According to SG4, Al3B3Sb4As2 (P3m1) has a V/N of 21.2 Å3/atom. According to MACE-MPA-0 (machine-learned potential), tetragonal Al2Ni9Si (P4/mmm, tetragonal) (P = 3 GPa) has a V/N of 10.9 Å3/atom. At the SCAN level, tetragonal SnPt5Sb (P4/mmm, tetragonal) (remark: doubtful: it includes the strain energy of another functional's geometry) shows an E_form of -0.34 eV/atom. At the SCAN level, tetragonal Pd4MnW (P4/mmm, tetragonal) (remark: not the ground state) shows a theoretical energy gap of 0.00 eV.